DFT results

With dielectric-dependent PBE0, we obtain for an a-Al0.5Ti0.5O1.5N0.17/1L WSe2 stack (remark: a learned potential made the glass; this method failed its lab check) a calculated insulator band gap of 4.870 eV.
With dielectric-dependent PBE0, we obtain for an a-Ga0.6Ge0.4O1.7/4H-SiC stack (remark: a learned potential made the glass) a calculated insulator band gap of 5.678 eV.
With dielectric-dependent PBE0, we obtain for amorphous Be0.9Ge0.1O1.1 on 4H-SiC (remark: a learned potential made the glass) a calculated insulator band gap of 7.397 eV.
With dielectric-dependent PBE0, we obtain for an a-Nb2Zr2O9/4H-SiC stack (remark: a learned potential made the glass) a calculated insulator band gap of 5.342 eV.
With dielectric-dependent PBE0, we obtain for amorphous Ba0.6Ca0.4O1 on GaN (remark: a learned potential made the glass) a calculated insulator band gap of 4.222 eV.
With dielectric-dependent PBE0, we obtain for an a-Sc0.9Sr0.1O1.45/GaN stack (remark: a learned potential made the glass) a calculated insulator band gap of 5.912 eV.
Calculations on amorphous Hf0.9Al0.1O1.95 on GaN with dielectric-dependent PBE0 (remark: a learned potential made the glass) yield a calculated insulator band gap of 6.068 eV.
With dielectric-dependent PBE0, we obtain for an a-Y0.9Ti0.1O0.94N0.4/1L WSe2 stack (remark: a learned potential made the glass; this method failed its lab check) a calculated insulator band gap of 4.032 eV.
Calculations on an a-Al2Sr2O5/4H-SiC stack with dielectric-dependent PBE0 (remark: a learned potential made the glass) yield a calculated insulator band gap of 6.143 eV.
With dielectric-dependent PBE0, we obtain for amorphous Zr0.8Hf0.2O2 on SiGe (remark: a learned potential made the glass; this method failed its lab check) a calculated insulator band gap of 5.524 eV.
Calculations on an a-AlLaO3/Ge stack with dielectric-dependent PBE0 (remark: a learned potential made the glass; this method failed its lab check) yield a calculated insulator band gap of 6.142 eV.
Calculations on an a-Al0.7Ta0.3O1.31N0.33/GaN stack with dielectric-dependent PBE0 (remark: a learned potential made the glass) yield a calculated insulator band gap of 5.427 eV.
With dielectric-dependent PBE0, we obtain for an a-Y0.7Hf0.3O1.65/4H-SiC stack (remark: a learned potential made the glass) a calculated insulator band gap of 5.894 eV.
With dielectric-dependent PBE0, we obtain for an a-B0.5Ga0.5O1.09N0.27/4H-SiC stack (remark: a learned potential made the glass) a calculated insulator band gap of 5.590 eV.
With dielectric-dependent PBE0, we obtain for an a-Si0.6Hf0.4O2/1L WS2 stack (remark: a learned potential made the glass; this method failed its lab check) a calculated insulator band gap of 7.980 eV.
With dielectric-dependent PBE0, we obtain for an a-Ge0.8Sc0.2O1.9/GaN stack (remark: a learned potential made the glass) a calculated insulator band gap of 6.281 eV.
With dielectric-dependent PBE0, we obtain for an a-Lu0.9Ca0.1O1.45/4H-SiC stack (remark: a learned potential made the glass) a calculated insulator band gap of 5.537 eV.
Calculations on an a-Ti0.7Y0.3O1.85/AlGaAs2 stack with dielectric-dependent PBE0 (remark: a learned potential made the glass; this method failed its lab check) yield a calculated insulator band gap of 4.907 eV.
With dielectric-dependent PBE0, we obtain for an a-Ga0.8In0.2O1.29N0.14/4H-SiC stack (remark: a learned potential made the glass) a calculated insulator band gap of 3.598 eV.
Calculations on amorphous Be0.9Si0.1O1.1 on monolayer WS2 with dielectric-dependent PBE0 (remark: a learned potential made the glass; this method failed its lab check) yield a calculated insulator band gap of 8.483 eV.
With dielectric-dependent PBE0, we obtain for amorphous Sc0.8Si0.2O1.6 on GaN (remark: a learned potential made the glass) a calculated insulator band gap of 6.486 eV.
With dielectric-dependent PBE0, we obtain for an a-B0.6Si0.4O1.03N0.44/4H-SiC stack (remark: a learned potential made the glass) a calculated insulator band gap of 7.866 eV.
With dielectric-dependent PBE0, we obtain for an a-Hf0.6Al0.4O1.8/SiGe stack (remark: a learned potential made the glass; this method failed its lab check) a calculated insulator band gap of 6.583 eV.
With dielectric-dependent PBE0, we obtain for an a-AlO1.29N0.14/Si stack (remark: a learned potential made the glass; this method failed its lab check) a calculated insulator band gap of 6.479 eV.